| Crystal | Symmetry | Case | Method | Remark | Result |
|---|---|---|---|---|---|
| α-TeO2 | P41212 | vanadium (V, which isn't a vacancy) on Te's site | r²SCAN with HSE06 band edges | this method missed its lab check on levels | 0–0 transition energy for hole capture starting from charge state 0 2.23 eV; lattice relaxation energy for hole capture by the 0 charge state 1.06 eV; average phonon energy for hole capture in charge state 0 65 meV; lower limit of the Huang-Rhys parameter for hole capture at q = 0 16.2; classical barrier ΔEb for non-radiative hole capture in the 0 charge state 0.32 eV; emission FWHM at 300 K for hole capture in charge state 0 0.67 eV |
| MgZn₃Se₄ (magnesium zinc selenide) | P4̄3m, #215 | tin incorporated on the magnesium sublattice, atomically ordered alloy | HSE | - | 0–0 transition energy for hole capture starting from charge state +1 1.44 eV; lattice relaxation energy for hole capture by the +1 charge state 0.54 eV; average phonon energy for hole capture in charge state +1 21 meV; lower limit of the Huang-Rhys parameter for hole capture at q = +1 25.0; classical barrier ΔEb for non-radiative hole capture in the +1 charge state 0.39 eV; photoluminescence peak energy for radiative recombination of a valence-band hole with the defect in charge state +1 0.91 eV |
| 2H-MoSe₂ | - | scandium incorporated on the molybdenum sublattice | DD-RSH-CAM | this method missed its lab check on levels | zero-phonon transition energy for electron capture by the q = 0 defect 1.09 eV; dFC (electron capture, initial charge state 0) 0.03 eV; luminescence band maximum for radiative capture of an electron by the defect with charge 0 1.05 eV; 300 K emission peak width (FWHM) for capture of a CBM electron by the 0 charge state 0.10 eV |
| cubic BAs | F4̄3m, #216 | platinum in an interstitial position | HSE | a lower state may be missing; this method missed its lab check on levels | zero-phonon transition energy for electron capture by the q = +1 defect 1.59 eV |
| tetragonal perovskite PbTiO₃ | - | manganese in an interstitial position | HSE | a lower state may be missing; this method missed its lab check on levels | 0–0 transition energy for hole capture starting from charge state +2 1.90 eV; lattice relaxation energy for hole capture by the +2 charge state 0.54 eV; average phonon energy for hole capture in charge state +2 49 meV; lower limit of the Huang-Rhys parameter for hole capture at q = +2 11.2; classical barrier ΔEb for non-radiative hole capture in the +2 charge state 0.85 eV; photoluminescence peak energy for radiative recombination of a valence-band hole with the defect in charge state +2 1.36 eV |
| B-Ta₂O₅ | - | cobalt incorporated on the tantalum sublattice | r²SCAN with HSE06 band edges | this method missed its lab check on levels | 0–0 transition energy for hole capture starting from charge state -3 2.75 eV; lattice relaxation energy for hole capture by the -3 charge state 0.76 eV; average phonon energy for hole capture in charge state -3 81 meV; lower limit of the Huang-Rhys parameter for hole capture at q = -3 9.4; classical barrier ΔEb for non-radiative hole capture in the -3 charge state 1.30 eV; emission FWHM at 300 K for hole capture in charge state -3 0.61 eV |
| cadmoselite (CdSe) | - | lead incorporated on the cadmium sublattice | DD-RSH-CAM | - | zero-phonon transition energy for electron capture by the q = +1 defect 1.11 eV; dFC (electron capture, initial charge state +1) 0.41 eV; ⟨ħω⟩ (e⁻ capture, initial q = +1) 22 meV; lower-bound Huang-Rhys factor for capture of an electron by the defect with charge +1 19.0; classical electron capture barrier ΔEb (initial charge +1) 0.30 eV; luminescence band maximum for radiative capture of an electron by the defect with charge +1 0.70 eV |
| zircon-type ZrSiO₄ | - | sodium incorporated on the zirconium sublattice | r²SCAN with HSE06 band edges + a polaron self-interaction correction | an unsure finite-size correction; a charge may not be stable | zero-phonon transition energy for electron capture by the q = -2 defect 4.54 eV; dFC (electron capture, initial charge state -2) 1.22 eV; ⟨ħω⟩ (e⁻ capture, initial q = -2) 81 meV; lower-bound Huang-Rhys factor for capture of an electron by the defect with charge -2 15.1; classical electron capture barrier ΔEb (initial charge -2) 2.25 eV; 300 K emission peak width (FWHM) for capture of a CBM electron by the -2 charge state 0.78 eV |
| ζ-Nb₂O₅ | - | selenium incorporated on the oxygen sublattice, 8f site, 2-fold Nb coordination, ⟨d⟩ = 1.94 Å | r²SCAN with HSE06 band edges | an unsure finite-size correction; a charge may not be stable | 0–0 transition energy for hole capture starting from charge state +5 2.35 eV; lattice relaxation energy for hole capture by the +5 charge state 1.89 eV; average phonon energy for hole capture in charge state +5 41 meV; lower limit of the Huang-Rhys parameter for hole capture at q = +5 46.1; classical barrier ΔEb for non-radiative hole capture in the +5 charge state 0.03 eV |
| Mg3CdTe4 | P-43m | Zr on Cd's site, an ordered alloy | DD-RSH-CAM | - | zero-phonon transition energy for electron capture by the q = +2 defect 2.15 eV; dFC (electron capture, initial charge state +2) 0.30 eV; ⟨ħω⟩ (e⁻ capture, initial q = +2) 26 meV; lower-bound Huang-Rhys factor for capture of an electron by the defect with charge +2 11.4; classical electron capture barrier ΔEb (initial charge +2) 2.90 eV; luminescence band maximum for radiative capture of an electron by the defect with charge +2 1.85 eV |
| Al₄Sb₃As | P4̄3m, #215 | nitrogen in an interstitial position, atomically ordered alloy | DD-RSH-CAM | a lower state may be missing; this method missed its lab check on levels | 0–0 transition energy for hole capture starting from charge state -1 0.93 eV; lattice relaxation energy for hole capture by the -1 charge state 0.25 eV; average phonon energy for hole capture in charge state -1 37 meV; classical barrier ΔEb for non-radiative hole capture in the -1 charge state 0.48 eV; photoluminescence peak energy for radiative recombination of a valence-band hole with the defect in charge state -1 0.68 eV; emission FWHM at 300 K for hole capture in charge state -1 0.29 eV |
| CuAu-ordered GaAlAs₂ | P4̄m2, #115 | bromine incorporated on the arsenic sublattice, atomically ordered alloy | DD-RSH-CAM | a charge may not be stable | 0–0 transition energy for hole capture starting from charge state +1 1.51 eV; lattice relaxation energy for hole capture by the +1 charge state 0.49 eV; average phonon energy for hole capture in charge state +1 20 meV; lower limit of the Huang-Rhys parameter for hole capture at q = +1 24.4; classical barrier ΔEb for non-radiative hole capture in the +1 charge state 0.54 eV; photoluminescence peak energy for radiative recombination of a valence-band hole with the defect in charge state +1 1.03 eV |
| GaAl₃P₄ (gallium aluminum phosphide) | P4̄3m, #215 | barium incorporated on the aluminum sublattice, atomically ordered alloy | HSE | a lower state may be missing; not checked against measurements | zero-phonon transition energy for electron capture by the q = 0 defect 1.25 eV; dFC (electron capture, initial charge state 0) 0.21 eV; ⟨ħω⟩ (e⁻ capture, initial q = 0) 36 meV; classical electron capture barrier ΔEb (initial charge 0) 1.29 eV; luminescence band maximum for radiative capture of an electron by the defect with charge 0 1.04 eV; 300 K emission peak width (FWHM) for capture of a CBM electron by the 0 charge state 0.26 eV |
| ZnSe (zinc selenide) | - | rhenium incorporated on the zinc sublattice | r²SCAN with HSE06 band edges | - | zero-phonon transition energy for electron capture by the q = +2 defect 1.88 eV; dFC (electron capture, initial charge state +2) 0.21 eV; ⟨ħω⟩ (e⁻ capture, initial q = +2) 22 meV; lower-bound Huang-Rhys factor for capture of an electron by the defect with charge +2 9.6; classical electron capture barrier ΔEb (initial charge +2) 3.34 eV; 300 K emission peak width (FWHM) for capture of a CBM electron by the +2 charge state 0.25 eV |
| MgAl₂O₄ spinel | Fd3̄m, #227 | tin incorporated on the aluminum sublattice | r²SCAN with HSE06 band edges | this method missed its lab check on levels | 0–0 transition energy for hole capture starting from charge state -1 5.34 eV; lattice relaxation energy for hole capture by the -1 charge state 1.60 eV; average phonon energy for hole capture in charge state -1 60 meV; lower limit of the Huang-Rhys parameter for hole capture at q = -1 26.6; classical barrier ΔEb for non-radiative hole capture in the -1 charge state 2.17 eV; emission FWHM at 300 K for hole capture in charge state -1 0.81 eV |
| ordered inverse spinel Zn₂SnO₄ | P4₁22, #91 | titanium incorporated on the zinc sublattice, at the 4a Wyckoff position with 6 O nearest neighbours, average distance 2.13 Å | r²SCAN with HSE06 band edges + a polaron self-interaction correction | this method missed its lab check on levels | 0–0 transition energy for hole capture starting from charge state +1 2.39 eV; lattice relaxation energy for hole capture by the +1 charge state 0.74 eV; average phonon energy for hole capture in charge state +1 67 meV; lower limit of the Huang-Rhys parameter for hole capture at q = +1 11.1; classical barrier ΔEb for non-radiative hole capture in the +1 charge state 0.91 eV; emission FWHM at 300 K for hole capture in charge state +1 0.57 eV |